- Sn at the Σ5 (310)[001] symmetric tilt grain boundary in bcc Mo, one solute atom per 0.78 nm²: RPBE (remark: only its sign in r2SCAN was checked against measurements) change in ideal work of separation per segregant atom, Rice-Wang thermodynamic model, segregant at its most favourable site on either fracture surface (negative if embrittling) -2.12 eV
- C at the fcc Cu Σ7(111) twist grain boundary, one solute per 1.16 nm² of boundary area: RPBE (remark: only its sign in r2SCAN was checked against measurements) change in ideal work of separation per segregant atom, Rice-Wang thermodynamic model, segregant at its most favourable site on either fracture surface (negative if embrittling) 0.22 eV
- P at the hcp Ru Σ7 (21-30)[0001] symmetric tilt GB, one solute per 0.61 nm² of boundary area: DFT-PBEsol (remark: only its sign in r2SCAN was checked against measurements; the host has moments that may be an artifact) Rice-Wang strengthening energy per solute atom (positive = strengthening, negative = embrittling), solute left at its as-cleaved site -0.94 eV